Computed values

magnesium aluminate spinel, vanadium dopant on a Mg site | r²SCAN | nearest-neighbour distance dNN of V (neighbour: O), charge +2 1.81 Å | vanadium displacement from the lattice site in the +2 charge state 0.01 Å | nearest-neighbour distance dNN of V (neighbour: O), charge +1 1.91 Å | vanadium displacement from the lattice site in the +1 charge state 0.00 Å | nearest-neighbour distance dNN of V (neighbour: O), charge 0 2.00 Å | vanadium displacement from the lattice site in the 0 charge state 0.06 Å